Computed values

Crystal & Symmetry & System & Method & Result \\
\hline
MgCdGe2P4 & I-4 & temperature: 600, carriers: electrons, doping: 19 & AMSET, without screening, in r²SCAN with spin-orbit coupling & electron mobility at 600 K (AMSET) 92 cm²/Vs; S (AMSET, ne = 10¹⁹ cm⁻³, T = 600 K) -429 μV K⁻¹; AMSET-calculated power factor (PF) at 600 K, maximised over electron concentration 49.9 μW/(cm K²) \\
Ag2InGaS4 & I-4 & - & AMSET without the carriers' screening of phonons (r²SCAN's bands fitted to HSE06's, with spin-orbit coupling) & electron mobility at 600 K (AMSET) 103 cm²/Vs; AMSET-calculated power factor (PF) at 600 K, maximised over electron concentration 4.3 μW/(cm K²); S (AMSET, ne = 10¹⁹ cm⁻³, T = 600 K) -183 μV K⁻¹; zT_max (n-type, 600 K, assumed κ_lat) 0.22; electron drift mobility along the second-best axis at T = 600 K from AMSET 97 cm²/Vs; Fröhlich scattering rate for electrons in the pristine material at 600 K 77.7 per ps \\